DFT results

When the rhombohedral MoS2(0001)/cubic ZnTe(111)B interface is calculated with r²SCAN+rVV10, the work of separation W_sep is 0.15 J/m2, the shortest interfacial contact distance is 2.43 Å and the interface dipole barrier is -0.81 eV.
When ZnTe(001) with a TiN overlayer is calculated with r2SCAN, the interfacial energy is 1.50 J/m2.
When PtGe on ZnTe(110) is calculated with r²SCAN with HSE06 band edges (remark: this method failed a lab check: a barrier's change between two contacts on one III–V crystal; this method failed a lab check: a barrier's change between two nitrides or other such compounds on Si or Ge), the Schottky barrier height for electrons is 1.11 eV and the Schottky barrier height for holes is 0.85 eV.
When the orthorhombic CrB(010)/tetragonal TeO2(101) interface is calculated with r²SCAN+rVV10, the shortest interfacial contact distance is 1.60 Å and the interface dipole barrier is -0.35 eV.
We ran r2SCAN on CoSi2(111)/Si(111) interface (type B) with interstitial H (1.95×10¹⁴ per cm²) (remark: a lone dopant may differ; an idealized interface; this method failed its lab check) and found that its dopant-induced shift of the electron Schottky barrier is 0.16 eV.
When c-BN(110) with a V3Pd overlayer is calculated with r2SCAN, the interfacial energy is 3.23 J/m2.
When the Sc-terminated ScB2(0001)–Cd(0001) interface is calculated with r²SCAN+rVV10, the work of separation W_sep is 2.13 J/m2, the work of adhesion W_ad (at most 2γ_metal) is 0.92 J/m2, the contact angle is 0 degrees and the equilibrium interface separation d_eq is 2.61 Å.
We ran r²SCAN+rVV10 on Pm-3m Ti3AlC(110) on P-1 Te3SeO8(001) and found that its shortest interfacial contact distance is 1.82 Å and its interface dipole barrier is -0.79 eV.
When rhombohedral KLuS2(10-14) grown on tetragonal Ga2AsP(100) [zincblende (110)] is calculated with r²SCAN+rVV10 with HSE06 band edges, the valence band offset E_v(film) − E_v(substrate) is -1.19 eV and the conduction band offset E_c(film) − E_c(substrate) is 0.33 eV.
When ZrZn on SiGe(001) is calculated with r2SCAN, the interfacial energy is -0.02 J/m2.
We ran r²SCAN with HSE06 band edges on a film of In3Zn on a-Al2O3 (remark: a learned potential made the glass; doubtful) and found that its Schottky barrier height for holes is 4.396 eV.
When a film of crystalline Nb3Ni on a-HfO2, with 4.5 O/nm² at the interface is calculated with r²SCAN with HSE06 band edges (remark: a learned potential made the glass; doubtful), the Schottky barrier height for holes is 4.059 eV.
When B substituting for Si at the TiSi(001)/Si(111) interface (0.49×10¹⁴ per cm²) is calculated with r2SCAN (remark: another sort of site lies lower; the contact is strongly strained; the reference site may not be converged; an idealized interface; this method failed its lab check), the segregation energy relative to bulk silicon is -0.43 eV and the E_seg (relative to bulk TiSi) is -0.81 eV.
We ran r²SCAN+rVV10 with HSE06 band edges on Fm-3m BaO(100) on P63/mmc CuAlO2(10-10) and found that its valence band offset E_v(film) − E_v(substrate) is 0.70 eV and its conduction band offset E_c(film) − E_c(substrate) is 0.42 eV.
We ran r²SCAN+rVV10 with HSE06 band edges on the MgAl2Se4/WS2 vdW heterojunction (remark: this method failed a lab check: barrier for holes) and found that its valence band offset E_v(bottom layer) − E_v(top layer) is -0.476 eV.
We ran r²SCAN+rVV10 with HSE06 band edges on cubic Y2Ti2O7(110) grown on orthorhombic GeS(001) and found that its valence band offset E_v(film) − E_v(substrate) is -3.58 eV and its conduction band offset E_c(film) − E_c(substrate) is -0.77 eV.